| Crystal | Space group | System | Theory | Remark | Result |
|---|---|---|---|---|---|
| Ta_i in amorphous Si3N4 | - | mean over cells' lowest sites | DFT-r2SCAN | not checked against measurements; a learned potential made the glass; the guest binds to a flaw of the glass in some cells | E(3+/2+) - E_VBM 0.61 eV; E(2+/+) - E_VBM 1.00 eV |
| reaction Co(Me-amd)2* → Co(CH3NC(CH3)NCH2)(Me-amd)* + H* on Co/Si-terminated CoSi(100) precovered with 20.5 Co per nm² | - | 1.56 nm² cell, Me-amd: N,N'-dimethylacetamidinate | harmonic transition-state theory on RPBE//rev-vdW-DF2 | may include the slab's own magnetism; may be too fast, as any rise to the separated fragments isn't counted | log10 of the forward rate constant in s⁻¹ at 200 °C 2.3; log10 of the forward rate constant in s⁻¹ at 300 °C 4.1; log10 of the forward rate constant in s⁻¹ at 400 °C 5.3; reactive sticking coefficient at 300 °C (log10) 0.0 |
| SiO2 (amorphous, surface OH: 4.1 nm⁻²) | - | gain peak (mostly the O-C stretch of CH3 bonded to O; the higher in wavenumber of 2 such) in the infrared difference spectrum (after less before, reacting groups only, field normal to the surface, 20 cm-1 line width) of the step O-H* + O-Hf(OMe)3* → (O)2Hf(OMe)2* + MeOH (earlier: Hf(OMe)4 monomer binds at O-H and loses OMe as MeOH), 1.5 nm² cell | r2SCAN+rVV10 | such values missed their lab check in r2SCAN+rVV10; one small patch, and a learned potential made the glass; the product may have lower forms | harmonic frequency 1128 cm^-1 |
| one Pd atom filling a single Ni vacancy 5.0 Å beneath the Ni/Si-terminated (010) facet of NiSi | - | axes b < a < c | BEEF-vdW on rescaled rev-vdW-DF2 geometries | the same calculation in rev-vdW-DF2 missed its lab check on pure metals | Pd-on-Ni substitutional formation energy E_form with chemical potentials from the elemental solids (Ni ferromagnetic) 0.33 eV |
| amorphous In-Ga-Zn-O (In:Ga:Zn = 5:1:3) | - | O atom (bonded to 1 In, 1 Ga and 1 Zn; 2.69 Å from the defect) at an O vacancy (charge +2; the missing O was bonded to 1 In, 1 Ga and 1 Zn; nearest metals Ga at 1.8 Å, Zn at 2.1 Å, In at 2.4 Å, Zn at 3.3 Å and In at 3.4 Å) | HSE06 on r2SCAN geometries | such values missed their lab check; a learned potential made the glass; the sign means little, as η is near 1 | nuclear quadrupole coupling constant C_Q of ¹⁷O -2.88 MHz |
| CuAu-I ordered InGaAs2 | P-4m2 | Pd on Ga's site, an ordered alloy, in its lowest form at each charge | DFT-r2SCAN | the spin is unsure; not checked against measurements | lowest diagonal component of the elastic dipole tensor in its principal axes, for charge state -1 and a Fermi level at the valence band edge (positive if it swells the crystal) -5.7 eV; middle eigenvalue of the elastic dipole tensor, charge state -1, EF at the valence band maximum (positive for lattice expansion) 1.3 eV; maximum eigenvalue of the elastic dipole tensor Pij for q = -1 and EF = E_VBM (positive = expansive) 1.3 eV |
| arsenic vacancy near the interface of (110)-oriented In0.5Ga0.5As with Al2O3 | - | 7.1 Å into the In0.5Ga0.5As from interface 1, the upper (110) face of In0.5Ga0.5As against Al2O3, at a site bonded to 2 Ga + 2 In | DFT-HSE06 | one site in one model; one charge is only metastable; includes a wider rearrangement of the stack; this method missed its lab check | defect level (-1/-3) above EV of a-Al2O3 5.11 eV; CTL (-1/-3) depth below the a-Al2O3 CBM 0.33 eV; ε(-2/-3) − E_VBM, In0.5Ga0.5As 1.02 eV; energy from the -2/-3 defect transition level up to the In0.5Ga0.5As CBM -0.50 eV; defect level (-2/-3) above EV of a-Al2O3 5.05 eV; CTL (-2/-3) depth below the a-Al2O3 CBM 0.39 eV |
| nitrogen substituting for oxygen together with added fluorine near the amorphous Al2O3/amorphous InGaZnO4 interface | - | 6.5 Å into the amorphous InGaZnO4 from interface 1 | DFT-r2SCAN | one site in one model; the glass itself may hold the carrier; includes a wider rearrangement of the stack; its depth differs with its charge; the same calculation in HSE06 missed its lab check | defect level (+2/-2) above EV of a-InGaZnO4 1.46 eV; defect level (+1/-2) above EV of a-InGaZnO4 1.42 eV |